Calculated properties

K<sub>2</sub>NaMgF<sub>6</sub> in Fm-3m, No. 225 by r2SCAN => mean Bader basin volume V<sub>Bader</sub> of K 19.1 Å^3, mean Bader basin volume V<sub>Bader</sub> of Na 7.2 Å^3, mean Bader basin volume V<sub>Bader</sub> of Mg 4.2 Å^3, mean Bader basin volume V<sub>Bader</sub> of F 15.5 Å^3
YGeS in I4/mmm by r2SCAN => CIE 1976 lightness 74, CIELAB red-green coordinate a* 7, b* 18, C* value in CIELAB color space 19
melilite-type SrGdAl<sub>3</sub>O<sub>7</sub> in Cmm2, No. 35 by r2SCAN => spacing between the uppermost valence band and the next one of like spin 0.05 eV
C<sub>12</sub>H<sub>11</sub>BrO<sub>4</sub>S in P-1, No. 2 by HSE06 => calculated band gap E<sub>g</sub> 4.28 eV